DFT results

bare Mo(110), Mg atom (bonded to 4 C, and to 3 Mo of the surface) of intact adsorbed MgCp2, coverage 0.89 per nm² by r2SCAN+rVV10 (remark: partly dissociated, with a bond stretched by over 18%) → shortest bond length Mg-C 2.22 Å, longest bond length Mg-C 2.52 Å, shortest bond length Mg-Mo (to the surface) 2.67 Å, longest bond length Mg-Mo (to the surface) 2.97 Å, height above the adsorbate-free surface's top heavy atom 2.3 Å
bare GaN(10-10) surface, Mg atom (bonded to 4 C, and to 2 N of the surface) of intact adsorbed MgCp2, adsorbed at a surface density of 1.01 × 10¹⁴ per cm² by r2SCAN+rVV10 (remark: partly dissociated, with a bond stretched by over 18%) → shortest bond length Mg-C 2.34 Å, longest bond length Mg-C 2.52 Å, shortest bond length Mg-N (to the surface) 2.09 Å, longest bond length Mg-N (to the surface) 2.15 Å, height above the adsorbate-free surface's top heavy atom 1.6 Å